r2SCAN with HSE06 band edges gives Ru at an interstitial site in ferroelectric orthorhombic ZrO2 (at the chemical-potential limit giving the lowest formation energy, Δμ(Ru) = 0 eV (elemental reference)) (remark: a lower state may be missing; not checked against measurements) a defect formation energy at mid-gap of 4.08 eV.